Calculated properties

With r2SCAN, with a whole hole, we obtain for Th2Se2S [R-3m, #166] a full-core-hole (FCH) S 1s photoabsorption cross section at the lowest-energy peak of 0.217 Mb, a position of the lowest-energy peak in the sulfur K-edge X-ray absorption spectrum calculated with a full 1s core hole of 2474.06 eV, a S K-edge E0 (first inflection, FCH) of 2470.9 eV and a photon energy of the most intense S 1s NEXAFS resonance with a full core hole of 2474.1 eV.